Calculated properties

(001)-oriented Tm3Pd3Ga8 surface (space group Immm) by r2SCAN meta-GGA (remark: on (001), nearest to Ga) → r2SCAN energy of H2 fragments coadsorbed on neighboring sites -0.62 eV
Fe4Ga2B (space group I4/mcm) by r2SCAN meta-GGA → volume per atom 12 Å^3/atom
Hg(NO3)2 (space group Ccce) by r²SCAN+D4 → ΔH_f -0.3 eV per atom
CaLa6ThC10 (space group P2/m) by DFT (PBEsol) → G 34 GPa, tensile modulus 90 GPa
B3 BeTe by HSE06 with spin-orbit coupling → HSE06 direct–fundamental gap difference including SOC 1.74 eV, HSE06 band gap reduction due to spin-orbit coupling 0.31 eV
LuNpS2 (space group R-3m) by r2SCAN meta-GGA → net magnetization 1.1 μB/atom
HgS8 (space group P1), no spin by r²SCAN+rVV10 → volume per atom 25 Å^3/atom
CuAlSnGeN4 (space group I-4) by r2SCAN meta-GGA → volume per atom 12 Å^3/atom
SbSi2As9Te3Se3 (space group R3) by r2SCAN meta-GGA → net magnetization 0.0 μB/atom
ordered KTa0.5Nb0.5O3 (space group P-1) by r2SCAN meta-GGA → ΔH_f -2.8 eV per atom
Ba4Cu3O6(O2) (space group Cmcm), (010) facet by r2SCAN meta-GGA → IP 4.0 eV
(001)-oriented Ba2Ru2Cu4P5 surface (space group P4/mmm) by r2SCAN meta-GGA → surface formation energy 0.7 J/m^2
SrY2Al2Ge2Te3 (space group R3m) by r²SCAN+rVV10 → calculated density 4.95 g/cm³, formation energy ΔE_cp relative to the most competing phases 87 meV per atom, energy of cohesion 4.42 eV per atom, electronic DOS g(E_F) 0.08 per eV per atom
BaCaLaAlSe5 (space group Fmmm) by r²SCANh → calculated min. direct gap 2.12 eV, calculated band-gap energy (incl. SOC) 2.12 eV, calculated density 5.08 g/cm³, formation energy ΔE_cp relative to the most competing phases 53 meV per atom
Mg14Rh6IrCu21 (space group P1) by r2SCAN meta-GGA → volume per atom 14 Å^3/atom
Ga4BN5 (space group P-4m2) by HSE06 hybrid DFT → calculated band gap 3.3 eV